Rh5Ge3(11-20) (No. 164) by r2SCAN meta-GGA -> γ_surf 1.57 J/m^2